First-principles data

With r2SCAN ΔSCF on r2SCAN+rVV10 geometries, we obtain for a surface Ru atom (bonded to 2 H, 6 Al and 4 Ru; 0.1 Å above the adsorbate-free surface's top heavy atom) beside intact adsorbed H2 on clean RuAl(110) (adsorption density 1.00 nm⁻²) (remark: its lab check passed, but had no case like this; partly dissociated, with a bond stretched by over 18%) a Ru 3d5/2 core-level shift with respect to the substrate line of 0.37 eV, a Ru 3d5/2 XPS shift due to initial-state effects, measured from the substrate's own peak of 0.35 eV and a Ru 3d5/2 XPS shift due to final-state effects, measured from the substrate's own peak of 0.02 eV.